| crystal | case | theory | remark | result |
|---|---|---|---|---|
| rutile cell of 8 TiO2 formula units with 1 Ti replaced with Mg and 1 O atom removed | lowest-energy configuration found, (101) film coherently strained to MoO2, space group P1, ideal rutile axes | r2SCAN+rVV10 | not checked against measurements; for one orientation of the dopants | a 4.620 Å; b-axis length 4.849 Å; c-axis length 2.951 Å; cell volume per formula unit 33.00 Å^3; maximum deviation of the cell angles from 90° 2.5 deg |
| Pca2₁ Hf0.5Zr0.5O2 with 3.12% Ca on cation sites, compensated by vacancies on 1.56% of O sites | (001) layer biaxially strained by -2%, one Zr16Hf15CaO63 quasirandom cell, no configurational averaging | r2SCAN+rVV10 | not checked against measurements | lattice constant a 5.148 Å; b-axis lattice constant 4.944 Å; unit-cell parameter c 5.153 Å |
| BaTiO3 (perovskite, 8 f.u. cell, 1 Mg in place of Ba) | space group P4mm, zero stress, pseudocubic axes with a ≤ b ≤ c | r2SCAN+rVV10 | not checked against measurements | a 3.938 Å; b-axis length 3.938 Å; c-axis length 4.137 Å; cell volume per formula unit 64.15 Å^3; mean angle subtended at a shared anion by adjacent octahedral cations 171.2 deg |
| AlN, layered hexagonal, buckling suppressed by constraint, cation-site dopants Zn (12.5%) and Hf (12.5%) | relaxed lattice parameters and positions (zero stress), one Al36Zn6Hf6N48 SQS, no configurational averaging | DFT-PBEsol | not checked against measurements | lattice constant a 3.371 Å; unit-cell parameter c 4.290 Å |